First-principles data

HSE06 predicts that electrons in Ba2SmSbO6 (space group Fm-3m) has a thermopower S with 1e+18 carriers/cm³ at 900 K of -541 μV/K, a thermopower S with 1e+19 carriers/cm³ at 900 K of -346 μV/K, a thermopower S with 1e+20 carriers/cm³ at 900 K of -187 μV/K and a thermopower S with 1e+21 carriers/cm³ at 900 K of -110 μV/K.